Calculated properties

| crystal | space group | system | theory | result | measured |
|---|---|---|---|---|---|
| Sc2AsSe | Pmmn | - | vdW-DF3-opt1 | mean density of states in a window of roughly ±0.2 eV centred on E_F 0.405 states/eV per atom | - |
| Al2In2SbTe3 | Imm2 | - | HSE06 | calculated VBM–CBM gap 0.00 eV | - |
| Ca2CPNIBr | Pm | - | r2SCAN | crystal density 3.027 g/cc; average nearest-neighbor distance 2.227 Å; a-axis length 8.516 Å; lattice parameter b 4.235 Å; lattice parameter c 10.47 Å; conventional unit cell angle β 91.36 deg | - |
| Zr3Se | Cmcm | - | r2SCAN | volume 20.8 A^3/atom | - |
| silicon(IV) oxide (SiO2) | I41/amd | - | HSE06 | formation energy -2.70 eV atom⁻¹ | SiO2 (alpha quartz, P3121): formation enthalpy = -910.94 kJ/mol, or -3.1471 eV/atom |
| MnS | Cmc21 | - | LDA | net magnetization 0.00 μ_B/atom | - |
| hexagonal diplatinum silicide | - | +3.38% shear strain between [0001] and [1-100] | LAK | mean density of states in a window of roughly ±0.2 eV centred on E_F 0.197 states/eV per atom | - |
| V2Sr3Se7 | I4/mmm | at 4.5 GPa | PBEsol | volume 22.8 A^3/atom | - |